Computed values

ordered In0.6Ga0.4N (space group I-4m2), substitutional phosphorus on the nitrogen site (next to 4 Ga), 1 in 25 by DFT-HSE06 → substitution energy E_sub 0.98 eV
Ru4BeSn7 (space group Cm), middle pair by DFT-PBEsol → density of states N(E) averaged over approximately E_F ± 0.4 eV 0.616 states/eV per atom
Pd10ZnCuBi2 (space group I4/mmm) by DFT-r2SCAN → formation energy per atom -0.21 eV per atom
La3SnSb2(010) surface (space group Immm), 9.7 Å film by HSE12s → calculated electronic band gap 0.00 eV